Simulation summary

Formula, Symmetry, System, Functional, Remark, Result
PbGe2Cl6, "C2/m, #12", -, DFT-r2SCAN, -, formation energy per atom -1.01 eV atom⁻¹
C16H14IN3S2, "P1, #1", -, HSE06+D3(BJ), doubtful, hole eff. mass (directional harmonic avg.) 8.024 m0
Be5Fe, F-43m, spins ferromagnetic, DFT (LDA), doubtful: it includes the strain energy of another functional's geometry, formation energy per atom -0.10 eV atom⁻¹
Al2CoSeO8, "Cmmm, #65", -, SevenNet-l3i5 (machine-learned potential), -, cell volume per atom 9.5 Å^3/atom
CrLiTe2, "R-3m, #166", -, DFT-HSE06, -, net magnetic moment μ 0.75 μ_B/atom
Ru2FeNb3Ti6, "Cmmm, #65", -, DFT-HSE06, -, density of states within about 0.4 eV of the Fermi energy 0.590 states/eV per atom
CaMnAu2, Fm-3m, -, DFT-PBEsol, -, density ρ 10.65 g/cm3; mean nearest-neighbor separation 2.915 angstrom; unit-cell parameter a 6.732 angstrom; mean Ca-site bond distance (CN = 8) 2.915 angstrom
SnFe3Ge, "R-3m, #166", spins 120° order, AM05, -, net magnetic moment μ 0.00 μ_B/atom
AuSr2SbO6, "C2/m, #12", -, DFT-r2SCAN, -, bulk modulus K 120 GPa
CrSbBi, "C2/m, #12", on the lattice of MoSbBi, optB88-vdW, -, density of states within about 0.2 eV of the Fermi energy 0.762 states/eV per atom
CoNi4Pt5, "P4/mmm, #123", +5.4% shear strain between [110] and [001], MGGAC, -, density of states within about 0.2 eV of the Fermi energy 0.820 states/eV per atom; spin polarisation near the Fermi level -58.68 %; largest on-site spin moment 2.185 μ_B
NbTaK2O6, "Fm-3m, #225", -, MACE-MPA-0 (machine-learned potential), -, formation energy per atom -2.71 eV atom⁻¹
Mg4Y3Sr, "P4/mmm, #123", on the lattice of SrCa3Mg4, DFT-PBEsol, -, "C33 34.52 GPa; C44 26.16 GPa; Hill-averaged Poisson ratio 0.234; speed of sound (longitudinal, polycrystalline) 3.937 km/s; S-wave velocity of the polycrystalline material 2.320 km/s; θ_D^el 242.4 K"
C10H2F4O2S, P-1, -, DFT (LDA), doubtful: it includes the strain energy of another functional's geometry, formation energy per atom -0.51 eV atom⁻¹
In7P2As3Sb2, "R3m, #160", +0.5% uniaxial strain along [0001], DFT-PBEsol, -, E_strain 0.184 meV per atom; applied uniaxial stress (σ > 0 for tension) 0.418 GPa
Ag2Au4Y, "I4/mmm, #139", -, DFT-PBEsol, -, density of states within about 0.2 eV of the Fermi energy 0.532 states/eV per atom